Calculated properties

| formula | symmetry | functional | remark | mixing enthalpy with respect to Cm Ga3Al5Sb8 and Cm Ga3Al5As8 [meV/atom] |
|---|---|---|---|---|
| monoclinic Ga3Al5Sb3As5 | Cm | PBE+D3 | doubtful: it includes the strain energy of another functional's geometry | 30.00 |